Simulation summary

We ran GGA-PBEsol on a neutral yttrium vacancy defect in YFe3Ni2 in P6/mmm (36-atom supercell, elemental reference states) and found that its E_f is 4.73 eV. We ran HSE on a neutral magnesium-on-aluminum antisite defect in MgLuAlO4 in R3m (28-atom supercell, elemental reference states) (remark: doubtful: it includes the strain energy of another functional's geometry) and found that its E_f is 3.96 eV. We ran GGA-PBEsol on a neutral magnesium-on-palladium antisite defect (site 4 of 4) in MgTi2Pd9 in P4/mmm (48-atom supercell, elemental reference states) and found that its E_f is -0.54 eV. We ran r²SCAN+rVV10 on a neutral magnesium vacancy defect (14-fold site) in Mg6Ag5Sn in C2/m (24-atom supercell, elemental reference states) (remark: doubtful: it includes the strain energy of another functional's geometry) and found that its E_f is 1.27 eV. When a neutral scandium-on-yttrium antisite defect (site 1 of 2) in La12Y3Sc in P4/mmm (32-atom supercell, elemental reference states) is calculated with PET-MAD-S 1.6 (machine-learned potential) (remark: doubtful: it relaxed to a cell whose proportions differ from the given one's by over 8%), the E_f is 0.00 eV. We ran r²SCAN on a neutral gold-on-ruthenium antisite defect in Nb6RuAu in Pm-3 (32-atom supercell, elemental reference states) and found that its E_f is 0.49 eV. When a neutral Hf-on-Zn antisite in ScHfRhZn in F-43m (32-atom cell, from the pure elements) is calculated with HSE (remark: doubtful: it includes the strain energy of another functional's geometry), the E_f is 2.32 eV. When a neutral cesium interstitial in CsVN2 in Fd-3m (32-atom supercell, elemental reference states) is calculated with GGA-PBEsol, the E_f is 5.01 eV. When a neutral Ga-on-Sc antisite in Sc6Ga2O in Fm-3m (36-atom cell, from the pure elements) is calculated with optB86b-vdW (remark: doubtful: it includes the strain energy of another functional's geometry), the E_f is 0.46 eV. We ran GGA-PBEsol on a neutral zirconium vacancy defect (site 1 of 2) in Zr3NbC4 in Cmmm (32-atom supercell, elemental reference states) and found that its E_f is 7.98 eV. When a neutral sulfur-on-antimony antisite defect (next to 2 S and 4 Te) in Sb2STe2 in P-1 (30-atom supercell, elemental reference states) is calculated with HSE06+D3(BJ) (remark: doubtful: it includes the strain energy of another functional's geometry), the E_f is 1.02 eV. We ran vdW-DF2 on a neutral silicon interstitial in ZrPtSi2 in P21/m (32-atom supercell, elemental reference states) (remark: doubtful: it includes the strain energy of another functional's geometry) and found that its E_f is 4.89 eV. We ran r²SCAN on a neutral tantalum vacancy defect (site 2 of 2) in Zr3Ta2Ti3Si8 in Pm (32-atom supercell, elemental reference states) and found that its E_f is 2.20 eV. We ran HSE on a neutral copper-on-palladium antisite defect (next to 11 Cu and 1 Pd) in Pd3Cu13 in Amm2 (32-atom supercell, Pd-rich conditions) (remark: doubtful: it includes the strain energy of another functional's geometry) and found that its E_f is 0.65 eV. When a neutral hafnium vacancy defect (15-fold site) in Hf2RuSi2 in C2/m (30-atom supercell, elemental reference states) is calculated with GGA-PBEsol, the E_f is 4.22 eV. We ran HSE on a neutral lithium-on-selenium antisite defect (3-fold site) in Cs2Li2ThSe4 in C2/m (27-atom supercell, elemental reference states) (remark: doubtful: it includes the strain energy of another functional's geometry) and found that its E_f is 5.57 eV. We ran GGA-PBEsol on a neutral tellurium-on-copper antisite defect (site 2 of 3) in Cu6NbWTe8 in P-4m2 (32-atom supercell, elemental reference states) and found that its E_f is 1.78 eV. When a neutral germanium vacancy defect (site 4 of 7) in SnGe7Si4 in Pm (24-atom supercell, elemental reference states) is calculated with r²SCAN-L (remark: doubtful: it includes the strain energy of another functional's geometry), the E_f is 2.58 eV. We ran r²SCAN on neutral copper in an interstitial position in InGa5N5As in Cm (36-atom supercell, elemental reference states) and found that its E_f is 2.62 eV. We ran GGA-PBEsol on a neutral oxygen vacancy defect (site 3 of 3) in Y2ZrO5 in C2/c (32-atom supercell, elemental reference states) and found that its E_f is 6.77 eV. When a neutral thorium vacancy defect in ThIr2Ge2 in P4/nmm (40-atom supercell, elemental reference states) is calculated with GGA-PBEsol, the E_f is 4.88 eV. When a neutral antimony vacancy defect in Cs2K2ZnSb2 in R-3m (28-atom supercell, elemental reference states) is calculated with GGA-PBEsol, the E_f is 2.41 eV. When a neutral phosphorus vacancy defect (site 1 of 3) in In7GaP3As5 in P1 (32-atom supercell, elemental reference states) is calculated with mBEEF (remark: doubtful: it includes the strain energy of another functional's geometry), the E_f is 2.73 eV. When a neutral titanium vacancy defect (14-fold site) in Ti3GeN in Cmcm (30-atom supercell, elemental reference states) is calculated with MACE-MPA-0 (machine-learned potential), the E_f is 3.01 eV. We ran r²SCAN+SOC on a neutral copper vacancy defect in TiPt9Cu2 in P4/mmm (48-atom supercell, elemental reference states) (remark: doubtful: it includes the strain energy of another functional's geometry) and found that its E_f is 1.08 eV. We ran MS0 on a neutral indium vacancy defect (site 6 of 6) in In3N2As in Cm (36-atom supercell, elemental reference states) (remark: doubtful: it includes the strain energy of another functional's geometry) and found that its E_f is 1.48 eV. When a neutral arsenic-on-antimony antisite defect in Al6As5Sb in Pmm2 (48-atom supercell, elemental reference states) is calculated with r²SCAN, the E_f is -0.87 eV. When a neutral S vacancy (next to 1 Cd, 1 Mg and 2 Zn) in MgCdZn4S6 in R3 (48-atom cell, from the pure elements) is calculated with r²SCAN, the E_f is 3.35 eV. When a neutral strontium-on-tantalum antisite defect in 6H hexagonal perovskite Ba3SrTa2O9 (30-atom supercell, elemental reference states) is calculated with MS1 (remark: doubtful: it includes the strain energy of another functional's geometry), the E_f is 9.21 eV. We ran r²SCAN+rVV10 on a neutral aluminum-on-cobalt antisite defect in Co2AlGe in P4/mmm (32-atom supercell, elemental reference states) and found that its E_f is 1.85 eV. When a neutral calcium-on-strontium antisite defect in Sr3Ca3As4P2 in P-62m (36-atom supercell, elemental reference states) is calculated with r²SCAN, the E_f is 0.02 eV. When a neutral calcium vacancy defect (next to 12 Al and 4 Ca) in BaCa3Al8 in P3m1 (36-atom supercell, elemental reference states) is calculated with GGA-PBEsol, the E_f is 2.17 eV.